Computed values

free-standing (0001) film of 6 cation layers cut from layered hexagonal (P63/mmc) AlN, indexed with a = 3.3 Å, b = 3.3 Å, c = 4.1 Å, no adsorbates by r2SCAN+rVV10 (remark: not checked against measurements) -> cation-plane spacing d(1–2), numbered from the outermost plane, mean of top and bottom 2.002 angstrom, cation-plane spacing d(2–3), numbered from the outermost plane, mean of top and bottom 2.074 angstrom, cation-plane spacing d(3–4), numbered from the outermost plane, mean of top and bottom 2.060 angstrom
Ga$_{2}$O$_{3}$ in the amorphous state, Ga atom (bonded to 4 O; 3.76 Å from the defect) at interstitial H (charge +1; as a hydroxyl; nearest metals Ga at 2.4 Å, Ga at 2.6 Å, Ga at 2.6 Å, Ga at 3.1 Å and Ga at 3.4 Å) by DFT-r2SCAN (remark: such values missed their lab check; a learned potential made the glass; includes a lasting rearrangement of the glass) -> quadrupole interaction constant C_Q of the ⁷¹Ga nucleus 37.3 MHz, electric-field-gradient (EFG) asymmetry η 0.43
low-density a-InGaZnO$_{4}$ model with ρ = 5.24 g·cm⁻³, O atom (bonded to 1 In and 2 Ga; 3.87 Å from the defect) at an O vacancy holding two H (charge +2; as one H on metal and a hydroxyl; the missing O was bonded to 2 In and 2 Zn; nearest metals Zn at 1.9 Å, Zn at 2.0 Å, In at 2.3 Å, In at 2.7 Å and Ga at 3.5 Å) by DFT-r2SCAN (remark: such values missed their lab check; a learned potential made the glass) -> ¹⁷O quadrupolar coupling constant C_Q 4.29 MHz, electric-field-gradient (EFG) asymmetry η 0.56
the gas-phase ligand exchange IrF6 + SiH2I2 → IrF5I + SiH2FI by transition-state theory with Eckart tunneling on ωB97M-V//ωB97X-D3(BJ) (remark: not checked against measurements; in ωB97M-V at 300 °C it's limited by collisions, so only an upper bound; one step's saddle wasn't found in DFT; overstated, as the saddle lies below the reactants; strong spin-orbit coupling is left out) -> log₁₀[k$_{∞}$(100 °C)/(cm³ molec⁻¹ s⁻¹)] -9.7, log₁₀[k$_{∞}$(200 °C)/(cm³ molec⁻¹ s⁻¹)] -9.7, log₁₀[k$_{∞}$(300 °C)/(cm³ molec⁻¹ s⁻¹)] -9.6, log₁₀[k$_{∞}$(400 °C)/(cm³ molec⁻¹ s⁻¹)] -9.6
clean (111) surface of platinum, MoO2Cl2 adsorbed on a full inhibitor layer of bis(dimethylamino)dimethylsilane (bound by SiMe2(NMe2)2 → SiC6H17N2* + ½ H2; 1.2 per nm²), less one molecule per cell,, surface cell area 1.67 nm² by transition-state theory on r2SCAN+rVV10 (remark: not checked against measurements; with estimated vibrations) -> molecular desorption activation energy from the local Arrhenius slope at 400 °C 1.54 eV, log10 of the pre-exponential factor for molecular desorption in s⁻¹ at 400 °C 17.4, log10 of the molecular desorption rate constant in s⁻¹ at 250 °C 2.6, log10 of the molecular desorption rate constant in s⁻¹ at 400 °C 5.9, log10 of the molecular desorption rate constant in s⁻¹ at 550 °C 8.0
alpha-Al$_{2}$O$_{3}$, F-H pair (F$_{O}$–H$_{i}$), charge -2, C1 symmetry, local vibrational mode: the 3rd highest of 3, a bend or wag of H across its bonds to Al and Al by DFT-r2SCAN -> harmonic frequency 1003 cm-1, harmonic wavenumber for a supercell of 80 lattice sites with single-k-point sampling 1010 cm-1
Si [No. 227], under uniaxial tension along [211], all other stress components relaxed by DFT-r2SCAN -> lowest vibrational frequency of a small supercell strained 17.5% in tension (rigid translations removed, imaginary shown as negative) 3.89 THz
the gas-phase dissociative ionization e⁻ + BCl2(acac) → BCl(acac)⁺ + Cl + 2 e⁻, acac: acetylacetonato by B2GP-PLYP-D3(BJ)//ωB97X-D3(BJ) (remark: not checked against measurements) -> thermodynamic energy threshold E$_{thr}$ at 0 K 9.41 eV
amorphous In-Zn oxide (In:Zn = 1:3), In atom (bonded to 5 O at 2.03 to 2.26 Å), defect-free, quenched sample 3 by LAK on r2SCAN geometries (remark: such values missed their lab check, which had only other elements; a learned potential made the glass) -> ¹¹⁵In nuclear quadrupole coupling constant (C_Q) -285 MHz
heavily antimony-doped 3C-SiC (F-43m) with 1.56% carbon-site substitution (7.6×10²⁰ cm⁻³), periodic charge-neutral doping, pristine r2SCAN lattice constants, SOC not included by TASK on r2SCAN geometries (remark: the same calculation in HSE06 missed its lab check) -> electron effective mass from the plasma frequency 0.319 mₑ, bare free-carrier plasmon energy 1.81 eV
monoclinic ZrO$_{2}$ [No. 14], Ti substitutional on Zr, charge +1, spin 1/2, about C1 symmetry, nucleus: O with 3 Zr at 2.16 to 2.24 Å and 1 Ti at 2.29 Å, 2.85 Å from the atom with the most spin by DFT-HSE06 (remark: a lower, rearranged state exists) -> atomic p spin population ρ$_{p}$ (PAW sphere) 0.016 electrons
a-Si$_{3}$N$_{4}$ with 4.3 NH$_{2}$/nm² and 4.3 NH/nm², reaction MoOF4 → MoOF3* + F*, surface cell area 1.16 nm² by rev-vdW-DF2//r2SCAN+rVV10 (remark: r2SCAN+rVV10 missed its lab check on barriers; its edge-sharing tetrahedra may be unusually reactive; one patch of a glass that a learned potential made; the slab has a lower form) -> energy of the transition state with respect to the separated reactants -0.27 eV
[SbCl$_{2}$(OH)$_{4}$]⁻ in aqueous solution, six-coordinate octahedral, total spin 0 by ωB97M-V/SMD//B3LYP-D4 with no outer waters -> lowest Sb–Cl bond order (Wiberg) 0.55, WBI_max(Sb–Cl) 0.58, minimum Sb–OH Wiberg bond order 0.58, highest Wiberg bond index (WBI) between Sb and a hydroxide ligand 0.60
amorphous SiO2 with 4.1 OH per nm², Si atom (in SiH2; bonded to 2 H, and to 2 O of the surface) of the adsorbed product of the step O-H* + O-SiH2I* → (O)2SiH2* + HI (earlier: SiH2I2 binds at O-H and loses I as HI), coverage 0.69 per nm² by r2SCAN ΔSCF on r2SCAN+rVV10 geometries (remark: its lab check passed, but had no case like this; one small patch, and a learned potential made the glass; the surface is metastable, as it has a lower form; the product may have lower forms) -> Si 2p3/2 core-electron binding energy (CEBE) from the adsorbate-free substrate's vacuum level on a scale anchored to one measured line 108.22 eV, Si 2p3/2 binding energy shift relative to the substrate peak -0.64 eV, initial-state component of the Si 2p3/2 binding energy shift with respect to the substrate line -0.80 eV, Si 2p3/2 XPS shift due to final-state effects, measured from the substrate's own peak 0.16 eV
an O vacancy near the interface of GeO2 on Ge(001), 2.5 Å into the amorphous GeO2 from interface 2, at a site bonded to 2 Ge by DFT-HSE06 (remark: one site in one model) -> net spin polarization N↑ − N↓ in charge state -1 1 Bohr magnetons, minimum germanium–germanium separation across the vacancy in the -1 charge state 2.95 angstrom, Hirshfeld spin on the main spin-bearing atom, Ge, q = -1 0.31 Bohr magnetons
CuAl [C2/m], (110) surface, outer planes as cut: Al/Cu/Al/Al at depths of 0.0/0.4/0.8/1.3 Å, axes: 12.1 × 4.1 × 6.9 Å by r2SCAN+rVV10//rev-vdW-DF2 (remark: not checked against measurements; the surface reconstructs far from this termination) -> surface formation energy (at mid-range chemical potentials) 1.79 J/m²
free-standing MoSi$_{2}$N$_{4}$ monolayer with an Cl adatom by r2SCAN+rVV10 -> preferred charge state when the Fermi level lies at the middle of the band gap -1 e
Si$_{2}$CN$_{4}$ [No. 41], In substitutional on Si, μ_In = -0.23 eV and μ_Si = -2.98 eV, referenced to the elements by r2SCAN with HSE06 band edges + a polaron self-interaction correction (remark: the host itself is unstable; the chemical potentials are unsure; not converged with the cell's size; not checked against measurements) -> E$_{f}$(q = 0, E$_{F}$ = E$_{VBM}$) 2.40 eV
aqueous cleavage of the Si-N bond of Si(NH2)2-NH in the ring Si(NH2)2NH(SiH2NH) (a cluster model of silicon nitride) by F⁻, microsolvated by 3 extra waters, 1 mol/L etchant, associative route by DLPNO-CCSD(T)/CBS//B3LYP-D4 plus ωB97M-V/SMD solvation (remark: this method missed its lab check; the change with temperature is unreliable; ωB97M-V's Si-N barriers are far below those from measured etch rates) -> log10 k (Eyring, per bond, k in s⁻¹, 80 °C, 1 M etchant) 2.0
gas-phase negative ion formation via e⁻ + TeF$_{4}$ → TeF$_{3}$ + F⁻ by r2SCAN-D4//ωB97X-D3(BJ) (remark: not checked against measurements) -> thermodynamic energy threshold E$_{thr}$ at 0 K 1.09 eV
MoOCl$_{3}$ [No. 14] by optB88-vdW//rev-vdW-DF2 (remark: not checked against measurements; has imaginary modes; open d shells are described poorly without a U) -> Gibbs free energy of formation at 200 °C in the harmonic approximation, from solid Mo, O$_{2}$ gas at 1 bar and Cl$_{2}$ gas at 1 bar -1.074 eV atom⁻¹, Gibbs free energy of formation at 300 °C in the harmonic approximation, from solid Mo, O$_{2}$ gas at 1 bar and Cl$_{2}$ gas at 1 bar -1.013 eV atom⁻¹, Gibbs free energy of formation at 400 °C in the harmonic approximation, from solid Mo, O$_{2}$ gas at 1 bar and Cl$_{2}$ gas at 1 bar -0.953 eV atom⁻¹
free-standing (111) slab of polar orthorhombic (Pca21) HfO$_{2}$ with 8 cation layers, c-axis polarization, 4 H$_{2}$O added to each side of the slab, in-plane cell area 45 Å² by r2SCAN+rVV10 (remark: not checked against measurements) -> interlayer relaxation between cation layers 7 and 8 relative to the bulk (numbered from the positive polar surface) 0.5 %
gas-phase dissociative electron attachment e⁻ + PH2(OMe) → PH(OMe)⁻ + H by PBE0-D3(BJ)//ωB97X-D3(BJ) (remark: not checked against measurements) -> thermodynamic energy threshold E$_{thr}$ at 0 K 2.42 eV
O vacancy near the interface of orthorhombic Hf$_{0.5}$Zr$_{0.5}$O$_{2}$(100) on amorphous SiO$_{2}$, interface 2, 5.7 Å deep in orthorhombic Hf$_{0.5}$Zr$_{0.5}$O$_{2}$, 2 bonds to Hf and 1 to Zr by DFT-HSE06 (remark: one site in one model; a metastable level; this method missed its lab check) -> ε(0/-1) above the valence band of orthorhombic-phase Hf$_{0.5}$Zr$_{0.5}$O$_{2}$ 5.06 eV, transition level below conduction band of orthorhombic Hf0.5Zr0.5O2 (0/-1) 0.51 eV, (0/-1) charge transition level above the a-SiO$_{2}$ VBM 5.43 eV, conduction band minimum of amorphous SiO$_{2}$ minus the (0/-1) charge transition level 2.04 eV, ε(-1/-2) above the valence band of orthorhombic-phase Hf$_{0.5}$Zr$_{0.5}$O$_{2}$ 4.93 eV, transition level below conduction band of orthorhombic Hf0.5Zr0.5O2 (-1/-2) 0.63 eV